{"compound": "CH3C(CH2)(O)C(CH)CH2 on Ru(10-11)", "method": "rev-vdW-DF2", "Bader net charge Q_ads [e]": -1.17, "ΔΦ upon adsorption (1 adsorbate per 0.93 nm²) [eV]": -0.84, "harmonic ν_max of the adsorbate [cm⁻¹]": 3096}